Computed values

r2SCAN gives ordered CaPd2Ga1.5Al0.5 in P-4m2 a L* of 89, a CIELAB red-green coordinate a* of -2, a b* coordinate in CIELAB colour space of 12 and a C* (CIELAB color) of 12.